Computed values

crystal	symmetry	case	theory	result
Rb2IrBr2Cl4	I4/mmm	iridium-193 Mössbauer spectra	r²SCAN+rVV10	quadrupole splitting ΔE_Q of Ir 2.63 mm/s; electric field gradient V_zz at Ir 17.1 ×10²¹ V/m²; EFG asymmetry parameter η at the Ir site 0.00
BaAu4Bi2	I4/mmm	gold-197 Mössbauer spectra	r²SCAN+rVV10	quadrupole splitting ΔE_Q of Au -0.92 mm/s; electric field gradient V_zz at Au -8.60 ×10²¹ V/m²; EFG asymmetry parameter η at the Au site 0.15
Hf3Rh2Au3	P-62m	gold-197 Mössbauer spectra	r2SCAN meta-GGA	quadrupole splitting ΔE_Q of Au 3.33 mm/s; electric field gradient V_zz at Au 31.2 ×10²¹ V/m²; EFG asymmetry parameter η at the Au site 0.21
La2Rh3Au4	Fmmm	gold-197 Mössbauer spectra	r2SCAN meta-GGA	quadrupole splitting ΔE_Q of Au -2.38 mm/s; electric field gradient V_zz at Au -21.0 ×10²¹ V/m²; EFG asymmetry parameter η at the Au site 0.66
CaRhIr2Ga4	R-3m	iridium-193 Mössbauer spectra	r2SCAN meta-GGA	quadrupole splitting ΔE_Q of Ir 0.19 mm/s; electric field gradient V_zz at Ir 1.26 ×10²¹ V/m²; EFG asymmetry parameter η at the Ir site 0.00
Y6AuSe5	C2/m	197Au Mössbauer spectrum	r2SCAN meta-GGA	quadrupole splitting ΔE_Q of Au 0.43 mm/s; electric field gradient V_zz at Au 3.93 ×10²¹ V/m²; EFG asymmetry parameter η at the Au site 0.46
Pt8Cu2Au	C2/m	gold-197 Mössbauer spectra	r2SCAN meta-GGA	quadrupole splitting ΔE_Q of Au -0.28 mm/s; electric field gradient V_zz at Au -2.59 ×10²¹ V/m²; EFG asymmetry parameter η at the Au site 0.10
SrAu2Ga2	I4/mmm	gold-197 Mössbauer spectra	r2SCAN meta-GGA	quadrupole splitting ΔE_Q of Au 0.36 mm/s; electric field gradient V_zz at Au 3.42 ×10²¹ V/m²; EFG asymmetry parameter η at the Au site 0.00
Ta3Au	P4/mmm	gold-197 Mössbauer spectra	r2SCAN meta-GGA	quadrupole splitting ΔE_Q of Au -1.73 mm/s; electric field gradient V_zz at Au -16.3 ×10²¹ V/m²; EFG asymmetry parameter η at the Au site 0.00
LiAuI3	P-1	gold-197 Mössbauer spectra	r²SCAN+rVV10	quadrupole splitting ΔE_Q of Au -3.43 mm/s; electric field gradient V_zz at Au -32.3 ×10²¹ V/m²; EFG asymmetry parameter η at the Au site 0.07
ZnIrTaO6	P4_2nm	iridium-193 Mössbauer spectra	r2SCAN meta-GGA	quadrupole splitting ΔE_Q of Ir 3.51 mm/s; electric field gradient V_zz at Ir 22.7 ×10²¹ V/m²; EFG asymmetry parameter η at the Ir site 0.15
NaAuSnTe2	P2/c	gold-197 Mössbauer spectra	r²SCAN+rVV10	quadrupole splitting ΔE_Q of Au 3.59 mm/s; electric field gradient V_zz at Au 30.7 ×10²¹ V/m²; EFG asymmetry parameter η at the Au site 0.80
SrAu2Al2	I4/mmm	gold-197 Mössbauer spectra	r2SCAN meta-GGA	quadrupole splitting ΔE_Q of Au 0.04 mm/s; electric field gradient V_zz at Au 0.38 ×10²¹ V/m²; EFG asymmetry parameter η at the Au site 0.00
Y3RuIr2	P-3m1	iridium-193 Mössbauer spectra	r2SCAN meta-GGA	quadrupole splitting ΔE_Q of Ir 0.01 mm/s
Mg2AgAu2	C2/m	gold-197 Mössbauer spectra	r2SCAN meta-GGA	quadrupole splitting ΔE_Q of Au 0.41 mm/s; electric field gradient V_zz at Au 3.56 ×10²¹ V/m²; EFG asymmetry parameter η at the Au site 0.75
La6IrSn2	P-62m	iridium-193 Mössbauer spectra	r2SCAN meta-GGA	quadrupole splitting ΔE_Q of Ir 2.77 mm/s; electric field gradient V_zz at Ir 18.0 ×10²¹ V/m²; EFG asymmetry parameter η at the Ir site 0.07
Hf2Rh5Au	Pbam	gold-197 Mössbauer spectra	r2SCAN meta-GGA	quadrupole splitting ΔE_Q of Au -0.84 mm/s; electric field gradient V_zz at Au -7.94 ×10²¹ V/m²; EFG asymmetry parameter η at the Au site 0.03
Sr2Ni3AuSb4	P-4m2	gold-197 Mössbauer spectra	r2SCAN meta-GGA	quadrupole splitting ΔE_Q of Au -0.40 mm/s; electric field gradient V_zz at Au -3.81 ×10²¹ V/m²; EFG asymmetry parameter η at the Au site 0.00
SrIr2Si2	Fddd	iridium-193 Mössbauer spectra	r2SCAN meta-GGA	quadrupole splitting ΔE_Q of Ir -1.29 mm/s; electric field gradient V_zz at Ir -8.10 ×10²¹ V/m²; EFG asymmetry parameter η at the Ir site 0.43
Hf2Rh2Au	P4/mbm	gold-197 Mössbauer spectra	r2SCAN meta-GGA	quadrupole splitting ΔE_Q of Au 3.65 mm/s; electric field gradient V_zz at Au 34.4 ×10²¹ V/m²; EFG asymmetry parameter η at the Au site 0.00
HfFeIr	Imma	iridium-193 Mössbauer spectra	r2SCAN meta-GGA	quadrupole splitting ΔE_Q of Ir -3.18 mm/s; electric field gradient V_zz at Ir -20.6 ×10²¹ V/m²; EFG asymmetry parameter η at the Ir site 0.03
Mg4IrIn	C2/c	iridium-193 Mössbauer spectra	r2SCAN meta-GGA	quadrupole splitting ΔE_Q of Ir -5.87 mm/s; electric field gradient V_zz at Ir -38.0 ×10²¹ V/m²; EFG asymmetry parameter η at the Ir site 0.12
Ta2Pd9Au	P4/mmm	197Au Mössbauer spectrum	r2SCAN meta-GGA	quadrupole splitting ΔE_Q of Au 0.44 mm/s; electric field gradient V_zz at Au 4.19 ×10²¹ V/m²; EFG asymmetry parameter η at the Au site 0.00
Mg3IrAg2	Cmmm	iridium-193 Mössbauer spectra	r2SCAN meta-GGA	quadrupole splitting ΔE_Q of Ir 0.71 mm/s; electric field gradient V_zz at Ir 4.59 ×10²¹ V/m²; EFG asymmetry parameter η at the Ir site 0.20